crystal; space group; theory; remark; heat of formation [eV atom⁻¹]; expt.
orthorhombic InGa₄As₅; Imm2, orthorhombic; LDA; -; -0.30; -
orthorhombic HoVB₄; Pbam, orthorhombic; GGA-PBE; -; -0.72; -
trigonal Ni₂Pd; P3̄m1, trigonal; GGA-PBE; doubtful; 0.07; -
SrV2Ru2O9; Cmc21; PBE+U; -; -1.99; -
Ba2TaOsO6; P4/mmm; optB88-vdW; -; -2.80; -
alpha-PbO; -; PBE+D3(BJ); -; -1.12; formation enthalpy -1.13 eV/atom (litharge, 298 K)
rhombohedral BeMg₃Hg₃Te₇; R3m, rhombohedral; LDA; -; -0.42; -
trigonal CuAgB₂H₈; P3m1, trigonal; GGA-PBEsol; -; 0.10; -
zinc-blende SiGe; F4̄3m, cubic; r²SCAN+SOC; doubtful: it includes the strain energy of another functional's geometry; 0.02; -
inverse perovskite LiBaH₃; -; LAK; -; -0.61; -
monoclinic TlInTe₅; C2, monoclinic; GGA-PBEsol; -; -0.11; -
cubic La₂FeTiO₆; Fm3̄m, cubic; GGA-PBEsol; -; -2.88; -
tetragonal AgAuO; P4/mmm, tetragonal; GGA-PBE; -; 0.21; -
trigonal Cd₂Mg₂S₃Te; P3m1, trigonal; LDA; -; -0.98; -
tetragonal CoTeVO₆; P4₂nm, tetragonal; PBE+U; -; -1.82; -
monoclinic HfO₂; -; BLYP; doubtful: it includes the strain energy of another functional's geometry; -3.76; formation enthalpy -1117.6 kJ/mol, or -3.861 eV/atom (monoclinic, 298 K, combustion calorimetry)